Calculated properties

With r²SCAN+rVV10, we obtain for the band of the Si-O stretch of OH bonded to Si and Y (one mode per cell) at the reacting site before the step Y-O-H* + HfCl4 → Y-O-HfCl3* + HCl (earlier: YCp3 binds at O-H and loses Cp as CpH, then H2O replaces the grafted group's Cp with OH, releasing CpH (twice)) on SiO$_2$(101) (α-cristobalite, 4.9 single silanols/nm²) (cell covering 1.6 square nanometres) (remark: not checked against measurements; one OH had gained or lost an atom beforehand, which the equation doesn't show; noisy force constants) an infrared intensity per cell for polarization perpendicular to the surface of 47 km/mol.